crystal & case & method & remark & result \\
\hline
In-adatom-stabilized clean InN(000$\bar{1}$)-(2×2) surface & reaction AlCl3(g) → AlCl2* + Cl* (dissociative adsorption; AlCl2 goes to the N rest atom and Cl to the In adatom) at an adatom and the nearest rest atom (bare In and bare N), cell cross-section 1.30 nm² parallel to the surface & r2SCAN+rVV10 & - & change in zero-point energy on adsorption, before reaction 0.03 eV; difference in zero-point energy between the product and the separated reactants (product minus reactants) 0.03 eV \\
adsorbate-free Ti(0001) & etch step CH3Cl(g) → CH3 (on 3 Ti) + Cl (on 3 Ti) (CH3Cl breaking its C-Cl bond), simulation cell with a 1.19 nm² cross-section parallel to the surface & r2SCAN+rVV10 & r2SCAN+rVV10's magnetism here may be an artefact & ZPVE correction to the adsorption energy before reaction 0.02 eV; reaction ZPE change, ΔZPE_rxn (product minus separated reactants) -0.05 eV \\
amorphous SiO$_{2}$ with a surface F coverage of 4.1 nm⁻² & etch step (*O)3SiF + CH3F(g) → (*O)2SiF2 + *OCH3 (CH3F breaking the Si-O back bond), at the Si atom initially bonded to one F (1.56 Å) and three O (1.61, 1.62, 1.64 Å), 1.61 Å bond cleaved, 1.45 nm² surface cell & r2SCAN+rVV10 & one patch of a glass that a learned potential made; one site of one small amorphous model; the surface is metastable, as it has a lower form & change in zero-point energy upon adsorption, before reaction 0.04 eV \\
bare AlN(10-10) & etch step *AlCl + HCl(g) → *AlCl-Cl + H (on 1 N), where Cl is shared with Al (HCl splitting its H-Cl bond; once the site has reacted with 1 HCl), 0.93 nm² cell & r2SCAN+rVV10 & - & change in zero-point energy upon adsorption, before reaction 0.03 eV \\
fluorinated α-Al$_{2}$O$_{3}$ (0001) surface with an F coverage of 10.2 nm⁻² & ligand transfer F* + BBr3 → Br* + BFBr2, which hands Br to a top Al atom (originally bonded to 2 O and 2 F), simulation cell with a 1.37 nm² cross-section parallel to the surface & r2SCAN+rVV10 & the starting site has a lower form & ZPVE correction to the adsorption energy before reaction 0.01 eV; zero-point contribution to the reaction energy with reactants and products both at infinite separation 0.01 eV \\
H-terminated Si(110) (one H per surface Si atom) & etch step (*Si)(*SiH)2Si• + Cl2(g) → (*Si)(*SiH)2SiCl + Cl(g) (the dangling bond taking Cl from Cl2), computational cell spanning 1.25 nm² in the surface plane & r2SCAN+rVV10 & without the halogen atom's spin-orbit coupling & change in zero-point energy upon adsorption, before reaction 0.01 eV \\
β-Si3N4(0001) with 6.0 NH2 and 6.0 NH per nm² & etch step (*N)2(*NH)Si(NH2) + HCl(g) → (*N)2(*NH)SiCl + NH3(g) (HCl replacing NH2), 1.50 nm² cell & r2SCAN+rVV10 & a proton is already shared or passed in the adsorbed state & ZPVE correction to the adsorption energy before reaction 0.16 eV \\
a-Si$_{2}$N$_{2}$O (1.7 NH$_{2}$ nm⁻², 3.4 OH nm⁻², 3.4 NH nm⁻²) & etch step (*NH)2(*O)Si(OH) + HCl(g) → (*NH)2SiCl(OH) + *OH (HCl breaking the Si-O back bond), 1.18 nm² slab cell, reaction at the Si with starting bonds of 1.62 and 1.66 Å to O and 1.70 and 1.73 Å to N, of which the 1.66 Å one is cleaved & r2SCAN+rVV10 & a proton is already shared or passed in the adsorbed state; one patch of a glass that a learned potential made; one site of one small amorphous model; the surface is metastable, as it has a lower form & change in zero-point energy upon adsorption, before reaction 0.12 eV \\
adsorbate-free W(110) & reaction GaMe3 → GaMe2* + Me* (dissociative adsorption), cell cross-section 1.13 nm² parallel to the surface & r2SCAN+rVV10 & - & change in zero-point energy on adsorption, before reaction -0.01 eV; difference in zero-point energy between the product and the separated reactants (product minus reactants) -0.04 eV \\
fluorinated monoclinic ZrO2(-111), with 18.0 F per nm² & ligand transfer F* + SiBr4 → Br* + SiFBr3, which hands Br to a top Zr atom (originally bonded to 5 F and 3 O), 1.33 nm² cell & r2SCAN+rVV10 & the starting site has a lower form; the surface is metastable, as it has a lower form & ZPVE correction to the adsorption energy before reaction 0.01 eV \\
adsorbate-free Co(0001) & reaction Ti(NMe2)4 → Ti(NMe2)3* + NMe2* (dissociative adsorption), cell cross-section 0.84 nm² parallel to the surface & r2SCAN+rVV10 & - & change in zero-point energy on adsorption, before reaction 0.00 eV; difference in zero-point energy between the product and the separated reactants (product minus reactants) 0.00 eV \\
bare zinc-blende ZnS(110) & etch step CCl4(g) → CCl3 (near the surface, with no covalent bond to it) + Cl (on 1 Zn), where the CCl3 is held as a cation (CCl4 breaking its C-Cl bond), 1.22 nm² cell & r2SCAN+rVV10 & - & ZPVE correction to the adsorption energy before reaction 0.02 eV; reaction ZPE change, ΔZPE_rxn (product minus separated reactants) 0.01 eV \\